Calculated properties

Ti3Mo2Rh in P4/mmm by HSEsol+SOC → calculated energy gap 0.00 eV
tetragonal Al2Te5 in No. 87 by r²SCAN → calculated energy gap 1.50 eV
monoclinic RuNb2 in No. 12 by AM05 → calculated energy gap 0.00 eV
3R-InSe by B1WC → calculated energy gap 1.10 eV; vs observed: band gap = 1.32 eV (rhombohedral, indirect)
rhombohedral ordered PbSe0.75Te0.25 in No. 160 by HISS+SOC → calculated energy gap 1.07 eV
hexagonal CaSiTeO6 in No. 188, +1.5% uniaxial strain parallel to [0001] by revM06 → calculated energy gap 7.49 eV
monoclinic Ag2PtPd5 in No. 10 by HSE06 → calculated energy gap 0.00 eV
rhombohedral Mo3Nb2 in No. 166 by MS1 → calculated energy gap 0.00 eV
tetragonal PdNbZr2 in No. 123 by SCAN → calculated energy gap 0.00 eV
Sn2Ge3SeTe4 in R3m, -2.4% biaxial strain in the (11-20) plane by r2SCAN+rVV10 (remark: doubtful: the gap is so narrow that the bands may be crossed or inverted) → calculated energy gap 0.13 eV
tetragonal Zr2CN in No. 141 by HSE06 → calculated energy gap 0.00 eV
sphalerite-type CdTe, +0.8% uniaxial strain parallel to [110] by DD-RSH-CAM+SOC → calculated energy gap 1.48 eV; vs observed: unstrained CdTe (sphalerite, F-43m): band gap = 1.5 eV (at Γ)
Pt5Pd in Cmmm, +3% shear strain between [001] and [100] by LDA → calculated energy gap 0.00 eV
monoclinic ordered Ba2ZnSb0.5As0.5Bi in No. 8, with the lattice vectors of Sr4Zn2SbAsBi2 by optB88-vdW → calculated energy gap 0.00 eV
cubic Au3Ru in No. 221 by HSE06 → calculated energy gap 0.00 eV
trigonal In4N2PBi in No. 156 by SCAN → calculated energy gap 0.00 eV
rhombohedral As3SbSe2Te4 in No. 160 by HSE06+D3(BJ) → calculated energy gap 0.31 eV
monoclinic GaNaAs in No. 12, (001) biaxial strain, ε = -1% by B3LYP → calculated energy gap 1.06 eV
tetragonal Hg3BeS4 in No. 121, (001) biaxial strain, ε = +1% by HISS → calculated energy gap 1.86 eV
AuSi in Immm, on the lattice of CuSi by LDA → calculated energy gap 0.00 eV
orthorhombic Cu2SiTe3 in No. 36 by HSE06 → calculated energy gap 0.83 eV
tetragonal LaBaS2F in No. 129, (100) biaxial strain, ε = +0.5% by HSE06 → calculated energy gap 1.32 eV
tetragonal ordered Mg0.75Cd0.25Se in No. 115 by HSE06 → calculated energy gap 2.90 eV
orthorhombic Co2Cr in No. 71 by HSE06 (remark: doubtful: the cell isn't fully relaxed) → calculated energy gap 0.00 eV